First-principles data

Q: What does HSE give for the C_Si–F_C pair in 4H-SiC (4H polytype, charge +2, spin 1/2, on the hexagonal site of Si and the quasi-cubic site of C, about Cs symmetry, nucleus: Si with 4 C at 1.88 to 1.93 Å, 3.03 Å from the atom with the most spin, mean of 2 alike) (remark: the isotropic part lacks core polarization)?
A: The ²⁹Si HFC Axx (principal value of smallest magnitude) is -27.9 MHz, the ²⁹Si principal hyperfine coupling constant (intermediate in magnitude) is -28.8 MHz and the ²⁹Si A-tensor eigenvalue of greatest magnitude is -33.5 MHz.